Calculated properties

| Crystal | Symmetry | Functional | net spin moment [μB/atom] |
|---|---|---|---|
| RhNi3 | Pm-3m, No. 221 | MS-B86bl | 0.8 |